| Formula | Symmetry | System | Theory | Remark | Result |
|---|---|---|---|---|---|
| ZnGa2STeSe2 | P1 | - | DFT-PBEsol | - | low-frequency dielectric constant 11.5 |
| Mg2Zn3Se5 | I-4m2 | - | WC | - | effective mass of electrons 0.13 m0 |
| Mn2Co3Al | Cmmm | +2.25% biaxial strain in the (100) plane, other dimensions held | DFT-r2SCAN | - | average nearest-neighbor distance ⟨d_NN⟩ 2.473 Å; shortest Al nearest-neighbour distance 2.473 Å; longest center-to-vertex distance in the Al coordination polyhedron 2.919 Å |
| BaSnWO6 | P312 | with the lattice vectors of SrSnWO6 | DFT-HSE06 | - | computed minimum direct band gap 3.998 eV |
| InAlGa2S6 | Cm | - | DFT-PBEsol | - | low-frequency dielectric constant 14.8 |
| TaInS2 | P-6m2 | - | TM | - | density of states within about 0.2 eV of the Fermi energy 0.326 states/eV per atom; Fermi-surface average of v_F 4.993 10⁵ m/s |
| Pb4STe3 | C2/m | - | r2SCAN+rVV10 | - | atomic volume 32.0 Å³ per atom |
| LaY2Rh3C6 | C2 | - | SG4 | doubtful: it includes the strain energy of another functional's geometry | formation energy -0.32 eV atom⁻¹ |
| KLuS2 | R-3m | with the lattice vectors of KInS2 | DD-r2SCANH | - | computed minimum direct band gap 4.758 eV |
| Al4P3Sb | Amm2 | - | GFN1-xTB (tight binding) | - | atomic volume 22.1 Å³ per atom |
| Cs2ZnI3Cl | Immm | - | DFT-PBEsol | - | harmonic average of the effective mass of holes over crystal directions 3.845 m0; Voigt–Reuss–Hill shear modulus 4.71 GPa; Hill Young's modulus E_H 12.73 GPa; Poisson's ratio (Voigt–Reuss–Hill average) 0.351; aggregate compressional wave velocity V_P 2.124 km/s |
| Li4PbSb2 | R-3m | - | DFT-HSE06 | - | wavenumber of the lowest-lying optical phonon at the Brillouin zone centre (negative if imaginary) 47.76 cm^-1 |
| TiV2Ga3 | Cmmm | +1.2% uniaxial strain along [010] | DFT-HSE06 | without LO-TO splitting | maximum zone-center phonon frequency (no LO-TO splitting) 324 cm^-1 |
| Ga6Se5S | P3m1 | uniaxial strain ε = +0.8% along [1-100] | r2SCAN+D3(BJ) | - | mean ε_trans -0.195 % |
| CaReF6 | R-3 | -1% biaxial strain in the (11-20) plane | DFT-HSE06 | - | net spin moment 0.38 Bohr magnetons per atom |
| Pd2AgZn | Fm-3m | under an applied pressure of 4 GPa | HISS | - | wavenumber of the lowest-lying optical phonon at the Brillouin zone centre (negative if imaginary) 153.0 cm^-1 |
| Mo4S3SeTe4 | P3m1 | - | r2SCAN+rVV10 | without LO-TO splitting | maximum zone-center phonon frequency (no LO-TO splitting) 374 cm^-1 |
| In4Ga3P3As4 | R3m | - | DFT-r2SCAN | - | wavenumber of the lowest-lying optical phonon at the Brillouin zone centre (negative if imaginary) 30.76 cm^-1 |
| CuPt | P4/mmm | - | DFT-PBEsol | - | density of states within about 0.2 eV of the Fermi energy 1.062 states/eV per atom; Fermi-surface average of v_F 3.752 10⁵ m/s |
| TiTa2W3 | P4/mmm | - | DFT-HSE06 | - | bulk modulus B 241 GPa |
| PbZn2SeTe2 | P3m1 | - | optB86b-vdW | doubtful: it includes the strain energy of another functional's geometry | formation energy -0.30 eV atom⁻¹ |
| Cd3ZnS2Te2 | P3m1 | - | DFT-r2SCAN | - | formation energy -0.67 eV atom⁻¹ |
| NaAgS | P-6m2 | - | DFT-r2SCAN | - | formation energy -0.66 eV atom⁻¹ |
| Na2HgSnCl6 | R3 | - | DFT-r2SCAN | - | formation energy -1.39 eV atom⁻¹ |
| SeOF2 | Pca2_1 | under an applied pressure of 2 GPa | r2SCAN0 | - | computed E_gap 6.29 eV |
| half-Heusler MgPdSb | - | - | DFT-r2SCAN | - | λ_e-ph 0.354; electronic mean free path ℓ at 300 K 11.65 nm |
| Mg2Cd5S7 | R3m | - | DFT-PBEsol | - | formation energy -0.86 eV atom⁻¹ |
| AuGeAs2 | C2/m | (100) plane strained biaxially by +1% | DFT-PBEsol | - | atomic volume 19.9 Å³ per atom |
| Cs2MgPbTe4 | I-42m | - | DFT-r2SCAN | - | formation energy -0.88 eV atom⁻¹ |
| LaTiCu2Ga | I-4m2 | with the lattice vectors of LaTiIr2Ga | optB86b-vdW | - | density of states within about 0.2 eV of the Fermi energy 0.900 states/eV per atom |
| LiBa2CuSb2 | P-6m2 | - | DFT-PBEsol | doubtful: the gap is so narrow that the bands may be inverted | effective mass of electrons 0.31 m0 |
| MgZnSe2 | P3m1 | under uniaxial strain of -3% in the [0001] direction, other dimensions fixed | HLE17 | - | computed E_gap 2.61 eV |